DFT results

AuCN (No. 183) / AFQMC / E_coh 4.921 eV per atom
zinc-blende BeO / AFQMC / E_coh 6.169 eV per atom; vs experiment: BeO (P63mc): cohesive energy = 6.089 eV per atom (atomization energy of the solid, per formula unit)
GaPOS3 (No. 1) / AFQMC / E_coh 3.954 eV per atom
Zn2C3 (No. 12) / AFQMC / E_coh 4.463 eV per atom